DFT results

* SrPdAg4 (P-6m2): r2SCAN ρ_calc 8.30 g/cm3, energy above the lowest-energy combination of other phases -19 meV/atom, D(EF) 0.28 per eV per atom
* TlAu(SeO4)2 (C2/m): r2SCAN ρ_calc 6.09 g/cm3, energy above the lowest-energy combination of other phases 21 meV/atom, cohesive energy (E_coh) 3.36 eV/atom
* ZrCuSiAs-type LaZnAsO: r2SCAN ρ_calc 6.43 g/cm3, energy above the lowest-energy combination of other phases -130 meV/atom, cohesive energy (E_coh) 4.86 eV/atom
* LiSn(CN2)N (R3m): r2SCAN ρ_calc 4.29 g/cm3, energy above the lowest-energy combination of other phases 137 meV/atom, cohesive energy (E_coh) 4.66 eV/atom
* tetragonal barium yttrium tantalate: r2SCAN ρ_calc 7.05 g/cm3, energy above the lowest-energy combination of other phases -85 meV/atom, cohesive energy (E_coh) 6.80 eV/atom
* Ti2Mn3NiC (P4/mmm): r2SCAN ρ_calc 6.39 g/cm3, energy above the lowest-energy combination of other phases 496 meV/atom, cohesive energy (E_coh) 4.42 eV/atom, D(EF) 0.65 per eV per atom
* Zn2(NH2)F3 (P2221): r2SCAN+rVV10 ρ_calc 3.84 g/cm3, cohesive energy (E_coh) 3.53 eV/atom
* NaNbMoO6 (P2_1): r2SCAN ρ_calc 4.43 g/cm3, energy above the lowest-energy combination of other phases 42 meV/atom, cohesive energy (E_coh) 5.79 eV/atom
* LiPtCd2 (Fm-3m): r2SCAN ρ_calc 10.37 g/cm3, energy above the lowest-energy combination of other phases -46 meV/atom, cohesive energy (E_coh) 2.82 eV/atom, D(EF) 0.31 per eV per atom
* RbCrO2 (R-3m): r2SCAN+U+rVV10 ρ_calc 5.46 g/cm3, energy above the lowest-energy combination of other phases -1 meV/atom
* Ca2NiRhN2 (Pmmm): r2SCAN ρ_calc 4.83 g/cm3, energy above the lowest-energy combination of other phases 5 meV/atom, cohesive energy (E_coh) 4.71 eV/atom, D(EF) 0.42 per eV per atom
* Ca3ZnN4 (P4/mmm): r2SCAN ρ_calc 3.27 g/cm3, cohesive energy (E_coh) 4.04 eV/atom, D(EF) 0.306 per eV per atom
* Cs3Ag2Ge2Cl9 (Cm): r2SCAN ρ_calc 3.69 g/cm3, energy above the lowest-energy combination of other phases 26 meV/atom
* IrAl4Ge (I4/mcm): r2SCAN ρ_calc 6.18 g/cm3, cohesive energy (E_coh) 4.53 eV/atom, D(EF) 0.274 per eV per atom
* HoAgSiO4 (Pnma): r2SCAN ρ_calc 6.44 g/cm3
* MgBeI4 (I-4): LDA ρ_calc 4.41 g/cm3